Compound & Symmetry & measured & Theory & Computed minimum vertical gap between the valence and conduction bands [eV] & Density [g/cm³] & Decomposition energy ΔE$_{d}$ (compound minus competing phases) [meV atom⁻¹] \\
\hline
rhombohedral magnesium vanadium oxide Mg$_{3}$V$_{2}$O$_{8}$ & R$\bar{3}$m & Mg3V2O8 (Cmce): optical gap 3.85 eV (fundamental absorption boundary, optical absorption); Mg3V2O8 (orthorhombic, Cmce): density 3.473 g/cm³ (calculated from X-ray cell) & HSE06 & 5.16 & 3.53 & 20 \\